We ran SevenNet-l3i5 (machine-learned potential) on a neutral N interstitial in Zr6NO2 (space group Pnnm) (36-atom cell, from the pure elements) and found that its E_form is -2.99 eV.

We ran LDA on Sc4C2SSe (space group #38) and found that its calculated band gap E_g is 0.00 eV.

When a thin (110)-oriented layer of TiVCoAl intermetallic (about 8 Å thick) is calculated with PBEsol, the calculated band gap E_g is 0.00 eV.

When Ga substituting for Pb (site 1 of 3) in Pb3CdSn2Se6 (space group P1) (1 in 6) is calculated with PBEsol, the substitution energy E_sub is 0.67 eV.

We ran PBEsol on the neutral zinc vacancy (V(Zn)) in YNiCuZn intermetallic (space group #160) (32-atom cell) and found that its density of states within about 0.4 eV of the Fermi energy is 0.563 states/eV per atom.

When LaZnGa3 intermetallic (space group #11) is calculated with r²SCAN (remark: without LO-TO splitting), the highest optical phonon frequency at Γ is 229 cm-1.

When Sb3AsN4O4 (space group P1) is calculated with mBJ, the calculated band gap E_g is 3.18 eV.

We ran r²SCAN on a (001)-oriented surface of Ba4PdAu intermetallic (space group #15) (9.5 Å film) and found that its E_vac − E_F is 2.35 eV.